Al-site Cd in Al2CGa (space group P63/mmc, no. 194) (1/36 substitution) was studied in r2SCAN+D3(BJ), where its density of states within about 0.4 eV of the Fermi level equals 0.240 states/eV per atom.

Within DFT-PBEsol, a sheet of BiClTe (space group P63mc, no. 186) (layer count 2) (remark: doubtful) is found to have an electron affinity of 4.2 eV.

Sn substituting for Al in ZrNbAlC (space group P-3m1) (1 in 8) was studied in r2SCAN+SOC, where its substitution energy equals -0.3 eV.

InSn5 (space group Cmmm) was studied in PET-OMat-S (machine-learned potential) (remark: doubtful: it relaxed to a cell whose proportions differ from the given one's by over 8%; without LO-TO splitting), where its highest zone-center phonon equals 91 cm-1.

In substituting for Ag in AgSn5 (space group Fmmm) (1 in 4) was studied in DFT-r2SCAN (remark: doubtful: this method may have relaxed the cell to another structure than the given one), where its density of states within about 0.4 eV of the Fermi level equals 0.458 states/eV per atom.

The (010) surface of RhBi2 (space group P-1) (12.8 Å film) was studied in DFT-PBEsol, where its theoretical band gap equals 0.0 eV. As measured, bulk RhBi2 (phase not stated) has a band gap of 0 eV (a metal, no gap).

A (100) film of NSc3Si (thickness ≈ 9 Å, indices referred to the ordered cell, Lu substituted for the outermost Sc) was studied in DFT-PBEsol, where its density of states within about 0.2 eV of the Fermi level equals 0.853 states/eV per atom.

CaCu4O6Sr (space group Pmm2, no. 25) was studied in DFT-PBEsol, where its formation energy equals -1.4 eV/atom.

Within DFT-HSE06, Ge-site Re in A15 GeV3 (1/8 substitution) is found to have a substitution energy of 0.4 eV.

Within PBEsol+SOC, a rock-salt AmP(110) slab (11.9 Å thick layer) is found to have a magnetic moment of 2.8 μB/atom.

Neutral Co on the Zr site in CoFeGaZr (space group F-43m, no. 216) (simulation box of 32 atoms) was studied in DFT (LDA), where its density of states within about 0.4 eV of the Fermi level equals 0.773 states/eV per atom, its spin polarisation near the Fermi level equals -7.16 %, its net spin moment of the cell equals 2.322 μB and its largest spin moment on one atom equals 1.177 μB.

Within DFT (LDA), Sc2Te4Y (space group C2/m, no. 12) is found to have a density of states within about 0.2 eV of the Fermi level of 0.522 states/eV per atom.

Within DFT-PBEsol, a Ni3Pt2Sn4(11-20) slab (space group P3m1, no. 156) (8.3 Å thick layer) is found to have a surface energy of 1.3 J/m2.

Within DFT-PBEsol, Zr-site Ga in Co2Si2Zr (space group I4/mmm, no. 139) (1/5 substitution) is found to have a density of states within about 0.4 eV of the Fermi level of 0.590 states/eV per atom.

Within DFT-HSE06, a Hf2S(11-20) slab (space group P-3m1, no. 164) (5.1 Å thick layer) is found to have a density of states within about 0.2 eV of the Fermi level of 0.697 states/eV per atom.

an AuI6Tl(100) slab (space group C2/m, no. 12) (14.4 Å thick layer) was studied in r2SCAN+SOC (remark: doubtful: it includes the strain energy of another functional's geometry), where its surface energy equals 0.1 J/m2.

The (110) surface of Ca5AuZn4 (space group P4/mmm) (10.2 Å film) was studied in r2SCAN+D3(BJ)-ATM, where its surface energy equals 0.8 J/m2.

Within DFT (LDA), an AgCu2Mg(100) slab (space group I-4m2, no. 119) (9.6 Å thick layer) is found to have a work function of 4.2 eV.

a BeCd2SeTe2(010) slab (space group Imm2, no. 44) (4.3 Å thick layer) was studied in DFT-HSE06, where its theoretical band gap equals 2.4 eV.

Within DFT-PBEsol, PtY2Zn3 (space group Pmm2, no. 25) is found to have a density of states within about 0.4 eV of the Fermi level of 0.634 states/eV per atom.

a Ca3In3Mg2(010) slab (space group Immm, no. 71) (12.3 Å thick layer) was studied in DFT (LDA) (remark: doubtful: it includes the strain energy of another functional's geometry), where its surface energy equals 0.8 J/m2.

Within DFT-PBEsol, a (11-20) film of CuPt2Sc4Zn (~9 Å slab cut parallel to {110} of the cubic parent structure, with Ni occupying the outermost Cu sites) is found to have a mean distance to the nearest neighbour of 2.659 Å, a height between the outermost atoms of 7.096 Å and a distance from a replaced site to the nearest atom of the rest of the film of 2.537 Å.

a CaPZn(100) slab (space group C2/m, no. 12) (9.6 Å thick layer) was studied in PET-OMat-S (machine-learned potential), where its surface energy equals 0.8 J/m2.

a Ca3N6YZr2(010) slab (space group C2/m, no. 12) (15.1 Å thick layer) was studied in DFT-PBEsol, where its theoretical band gap equals 0.0 eV.

Within DFT-HSE06, a FeNiPdPt(11-20) slab (space group R3m, no. 160) (8.0 Å thick layer) is found to have a work function of 4.5 eV.

Within DFT-r2SCAN, SbSc4Te4 (space group C2/m, no. 12) is found to have a lattice constant a of 13.82 Å, a lattice constant b of 4.145 Å and a lattice constant c of 10.20 Å.

an AuPd2(001) slab (space group C2/c, no. 15) (4.6 Å thick layer) was studied in OFR2, where its work function equals 5.3 eV.

Within DFT-r2SCAN, a neutral O vacancy defect (3-fold site) in FeLiO4P (space group Cmcm, no. 63) (simulation box of 28 atoms) (remark: doubtful: a label or description may not fit the structure that was computed) is found to have a mean outward shift of the defect site's first shell of neighbours of -0.207 Å.

Within DFT-PBEsol, Ta6W5Al (space group Immm) is found to have an elastic Debye temperature of 313.4 K.

Sc4OsCl4 (space group C2/c) was studied in OFR2 (remark: doubtful: it includes the strain energy of another functional's geometry), where its formation energy equals -1.6 eV/atom.

Within DFT-PBEsol, neutral Ag on the Mg site (next to 7 Ag, 6 Mg and 1 Sn) in Ag3Mg4Sn (space group R-3m, no. 166) (32-atom simulation cell, with respect to the elemental phases) is found to have a formation energy of 0.4 eV.

Mg2O4Si (space group P-3m1, no. 164) was studied in DFT-HSE06, where its theoretical widest gap near the Fermi level equals 6.674 eV and its theoretical gap between filled and empty levels equals 6.674 eV. As measured, Mg2O4Si (forsterite, Pnma) has an optical gap of 7.5 eV (single crystal, onset of absorption, possibly excitonic, band gap may be higher, optical transmission).